Calculated properties

Gd2NiCuGe2 (space group Pmc21) by DFT-r2SCAN -> largest atomic magnetic moment 7.07 μB, μ_0M 0.00 T, absolute spin polarisation at the Fermi level 0.0 %, energy of the lowest non-ferromagnetic order relative to the ferromagnetic state -9 meV per magnetic atom
BaCo2(PO4)2 (space group P-3) by r2SCAN+U -> largest atomic magnetic moment 2.50 μB, μ_0M 0.00 T, energy of the lowest non-ferromagnetic order relative to the ferromagnetic state -2 meV per magnetic atom